{"formula": "Ge2As2Te5", "sg": "P-3m1", "case": "(10-10) in-plane biaxial strain of -2.4%", "xc": "DFT-LDA", "remark": "without LO-TO splitting", "highest phonon wavenumber at q = 0 (without LO–TO splitting) [cm^-1]": 193}
{"formula": "In2AlGaS4", "sg": "I-42m", "xc": "DFT (PBEsol)", "remark": "without LO-TO splitting", "highest phonon wavenumber at q = 0 (without LO–TO splitting) [cm^-1]": 467}
{"formula": "Be2Cd2S3Se", "sg": "P3m1", "xc": "r2SCAN meta-GGA", "remark": "without LO-TO splitting", "highest phonon wavenumber at q = 0 (without LO–TO splitting) [cm^-1]": 616}
{"formula": "SrZnSn", "sg": "P63/mmc", "xc": "PET-OMat-S (machine-learned potential)", "remark": "without LO-TO splitting", "highest phonon wavenumber at q = 0 (without LO–TO splitting) [cm^-1]": 178}